Within r2SCAN+rVV10, SiMe3(NHSiMe3) adsorbed on chlorinated monoclinic HfO2(-111), with 2.3 terminal Cl and 6.9 bridging Cl per nm² (molecular adsorbate, areal density 0.76 nm⁻²) is found to have a Bader net charge on the adsorbed molecule or its fragments of 0.01 e and a shift in the local vacuum level above the surface upon adsorption of -0.01 eV.